Calculated properties

the lutetium tantalum niobium oxide Lu2TaNbO8 (P2) was studied in mBJ (remark: doubtful), where its electron effective mass equals 3.48 m₀.
Within PBEsol, monoclinic Ag2CO3 is found to have an electron effective mass of 0.78 m₀.
Within PBEsol, In2Al3P4As (R3m) is found to have an electron effective mass of 0.35 m₀.
Within PBE, YInSi2O7 (C2) is found to have an electron effective mass of 0.47 m₀.
Within PBE, Na4O12IBr3 (R3) (remark: doubtful) is found to have an electron effective mass of 2.46 m₀.
Within PBEsol, MgZnSn2O6 (R3) is found to have an electron effective mass of 0.24 m₀.
HfZrSn4S8Se4 (Cm) was studied in r²SCAN+D3(BJ) (remark: doubtful), where its electron effective mass equals 0.54 m₀.
KLiTa2O6 (C2) was studied in PBEsol (remark: doubtful), where its electron effective mass equals 2.12 m₀.